Crystal; System; Theory; Remark; Ead (negative values indicate attraction to the surface) [eV]
MeSH adsorbed on α-quartz SiO2(0001) with 9.7 geminal silanols per nm²; undissociated, 0.70 molecules/nm²; HSE06-D3//r2SCAN+rVV10; the same calculation in r2SCAN+rVV10 missed its lab check; -0.40
CF4 adsorbed at the bare (-111) face of monoclinic HfO2; undissociated, 0.76 molecules/nm²; HSE06-D3//r2SCAN+rVV10; not checked against measurements; -0.28
CF2 on a Si(100)-(2×1) slab whose dimers each hold one NH2 and one H, with all NH2 on the same side of the row; undissociated, 0.85 molecules/nm²; RPBE-D3//r2SCAN+rVV10; "not checked against measurements; at best metastable, as a reacted form is lower in r2SCAN+rVV10"; -0.46
CoCp2 adsorbed on bare α-Al2O3(0001); coverage 0.73 per nm², intact; r2SCAN+rVV10; "not checked against measurements; partly dissociated, with a bond stretched by over 18%; a dense layer's value rather than a lone molecule's"; -1.51